{"compound": "Al3GaO6", "space_group": "P-1, triclinic", "system": "aluminum self-interstitial (Al_i), defect formation energy minimized over growth conditions", "method": "r2SCAN with HSE06 band edges", "remark": "further charges may be stable", "formation energy with Fermi level at valence band top (charge +3) [eV]": -4.76, "formation energy with Fermi level at valence band top (charge +2) [eV]": -0.71, "formation energy with Fermi level at valence band top (charge +1) [eV]": 3.10}
{"compound": "Mg2SSe2Zn", "space_group": "Cmc21, orthorhombic", "system": "aluminum substitutional on magnesium (Al_Mg)", "method": "HSE06 hybrid DFT", "transition level above valence band (+1/0) [eV]": 3.48, "transition level below conduction band (+1/0) [eV]": 0.05, "transition level above valence band (0/-1) [eV]": 3.53, "transition level below conduction band (0/-1) [eV]": 0.01}